## monoclinic ordered Hf$_{0.25}$Ti$_{0.25}$Zr$_{0.5}$Se$_{2}$ (C2, #5)
HSE06+D3(BJ) results
computed smallest direct gap: 0.955 eV